transition-state theory on r2SCAN+rVV10 predicts that one HF molecule in amorphous-phase GeSe2 (at one supercell's bottleneck, with a closest H–Se contact of 2.14 Å and its centre 2.61 Å from the nearest atom of the empty host) (remark: not checked against measurements; a learned potential made the glass; may hold only below about 10^4 Pa; uncertain by an order of magnitude or more; a real film may be far more permeable) has a log10 of that cell's dilute-gas permeability in mol/(m s Pa) at 25 °C of -15.0.